Calculated properties

BiS2Tl (P-1) (ISPIN = 1) was studied in r²SCAN, where its calculated density equals 6.93 g/cm^3 and its atomisation energy per atom equals 3.00 eV per atom.
Within r2SCAN+rVV10, CsCd4As3 (P4/mmm) is found to have a calculated density of 6.14 g/cm^3, an energy above the lowest-energy combination of other phases of -12 meV/atom and an atomisation energy per atom of 2.27 eV per atom.
AlMg4Pt2Si (P-6m2) was studied in r2SCAN+rVV10, where its calculated density equals 6.57 g/cm^3, its energy above the lowest-energy combination of other phases equals -12 meV/atom, its atomisation energy per atom equals 4.21 eV per atom and its total density of states (TDOS) at E_F equals 0.15 per eV per atom.
Ca2Cl5Tl (P21/c) was studied in optB88-vdW, where its calculated density equals 3.83 g/cm^3 and its energy above the lowest-energy combination of other phases equals 3 meV/atom.
LaY (P63/mmc) was studied in r²SCAN, where its calculated density equals 5.35 g/cm^3 and its total density of states (TDOS) at E_F equals 1.08 per eV per atom.
NbPd6Zr (P4/mmm) was studied in r²SCAN, where its calculated density equals 10.88 g/cm^3, its energy above the lowest-energy combination of other phases equals 96 meV/atom, its atomisation energy per atom equals 5.14 eV per atom and its total density of states (TDOS) at E_F equals 0.61 per eV per atom.
Within r2SCAN+rVV10, NiAs-type PtSb is found to have a calculated density of 12.74 g/cm^3, an energy above the lowest-energy combination of other phases of 12 meV/atom, an atomisation energy per atom of 4.88 eV per atom and a total density of states (TDOS) at E_F of 0.44 per eV per atom.
BiIn2Se (I41/amd) was studied in r2SCAN+rVV10, where its calculated density equals 7.85 g/cm^3, its energy above the lowest-energy combination of other phases equals 44 meV/atom, its atomisation energy per atom equals 2.94 eV per atom and its total density of states (TDOS) at E_F equals 0.28 per eV per atom.
CdN4Zr3 (I4/mmm) was studied in r²SCAN, where its calculated density equals 7.42 g/cm^3, its energy above the lowest-energy combination of other phases equals 221 meV/atom, its atomisation energy per atom equals 6.02 eV per atom and its total density of states (TDOS) at E_F equals 0.26 per eV per atom.
In2ScTe6Zr2 (Cm) (ISPIN = 1) was studied in r2SCAN+rVV10, where its calculated density equals 5.93 g/cm^3, its atomisation energy per atom equals 4.22 eV per atom and its total density of states (TDOS) at E_F equals 0.301 per eV per atom.
Within r²SCAN, ordered VW0.5Mo0.5 (Fm-3m) is found to have a calculated density of 11.04 g/cm^3, an energy above the lowest-energy combination of other phases of 10 meV/atom, an atomisation energy per atom of 5.84 eV per atom and a total density of states (TDOS) at E_F of 0.72 per eV per atom.
Within r2SCAN+rVV10, ordered As2Se1.5S1.5 (Pmc21) is found to have a calculated density of 4.55 g/cm^3, an energy above the lowest-energy combination of other phases of 59 meV/atom and an atomisation energy per atom of 3.06 eV per atom. In experiments on As2Se1.5S1.5 (amorphous), the density is 3.92 g/cm³.